Simulation summary

We ran r2SCAN+SOC on mobile electrons in Sr$_4$BiAsO [I4mm, No. 107] and found that its Seebeck coefficient at 600 K (doping 1e+18 per cm³) is -450 μV/K, its Seebeck coefficient at 600 K (doping 1e+19 per cm³) is -258 μV/K and its Seebeck coefficient at 600 K (doping 1e+20 per cm³) is -107 μV/K.

When hole carriers in Ti$_3$SnO$_8$ [Immm, No. 71] is calculated with r2SCAN+SOC, the Seebeck coefficient at 600 K (doping 1e+18 per cm³) is 668 μV/K, the Seebeck coefficient at 600 K (doping 1e+19 per cm³) is 470 μV/K, the Seebeck coefficient at 600 K (doping 1e+20 per cm³) is 275 μV/K and the Seebeck coefficient at 600 K (doping 1e+21 per cm³) is 105 μV/K.

We ran r2SCAN+SOC on hole carriers in Ag$_3$VS$_4$ [Pmn2$_1$, No. 31] (remark: The undoped crystal's own electrons and holes change the coefficient by 10 μV/K or more up to 10¹⁸ per cm³ at 600 K and up to 10¹⁹ at 900 K, and the second set's often at heavier doping and lower temperature too. Those values hang on the gap, and on giving electrons and holes the same relaxation time. r2SCAN usually makes a gap too narrow. HSE06 gives these bands a gap of 1.38 eV) and found that its Seebeck coefficient at 600 K (doping 1e+18 per cm³) is 600 μV/K, its Seebeck coefficient at 600 K (doping 1e+19 per cm³) is 413 μV/K, its Seebeck coefficient at 600 K (doping 1e+20 per cm³) is 225 μV/K and its Seebeck coefficient at 600 K (doping 1e+21 per cm³) is 79 μV/K.

We ran r2SCAN+SOC on hole carriers in La$_3$Si$_6$N$_{11}$ [P4bm, No. 100] and found that its Seebeck coefficient at 600 K (doping 1e+18 per cm³) is 637 μV/K, its Seebeck coefficient at 600 K (doping 1e+19 per cm³) is 440 μV/K, its Seebeck coefficient at 600 K (doping 1e+20 per cm³) is 245 μV/K and its Seebeck coefficient at 600 K (doping 1e+21 per cm³) is 78 μV/K.

We ran HSE06+SOC on hole carriers in Ba$_2$PCl [R$\bar{3}$m, No. 166] and found that its Seebeck coefficient at 600 K (doping 1e+18 per cm³) is 818 μV/K, its Seebeck coefficient at 600 K (doping 1e+19 per cm³) is 620 μV/K, its Seebeck coefficient at 600 K (doping 1e+20 per cm³) is 422 μV/K and its Seebeck coefficient at 600 K (doping 1e+21 per cm³) is 226 μV/K.

We ran HSE06+SOC on hole carriers in YSbS$_3$ [P2$_1$/m, No. 11] and found that its Seebeck coefficient at 600 K (doping 1e+18 per cm³) is 567 μV/K, its Seebeck coefficient at 600 K (doping 1e+19 per cm³) is 371 μV/K, its Seebeck coefficient at 600 K (doping 1e+20 per cm³) is 193 μV/K and its Seebeck coefficient at 600 K (doping 1e+21 per cm³) is 64 μV/K.

When hole carriers in HgGeS [P3m1, No. 156] is calculated with r2SCAN+SOC (remark: The undoped crystal's own electrons and holes change the coefficient by 10 μV/K or more up to 10¹⁸ per cm³ at 600 K and up to 10¹⁹ at 900 K, and the second set's often at heavier doping and lower temperature too. Those values hang on the gap, and on giving electrons and holes the same relaxation time. r2SCAN usually makes a gap too narrow. HSE06 gives these bands a gap of 0.94 eV), the Seebeck coefficient at 600 K (doping 1e+18 per cm³) is 638 μV/K, the Seebeck coefficient at 600 K (doping 1e+19 per cm³) is 455 μV/K, the Seebeck coefficient at 600 K (doping 1e+20 per cm³) is 260 μV/K and the Seebeck coefficient at 600 K (doping 1e+21 per cm³) is 106 μV/K.

We ran r2SCAN+SOC on electrons in Sr2InNbO6 [P21/c] and found that its Seebeck coefficient at 600 K (doping 1e+18 per cm³) is -778 μV/K, its Seebeck coefficient at 600 K (doping 1e+19 per cm³) is -580 μV/K, its Seebeck coefficient at 600 K (doping 1e+20 per cm³) is -385 μV/K and its Seebeck coefficient at 600 K (doping 1e+21 per cm³) is -209 μV/K.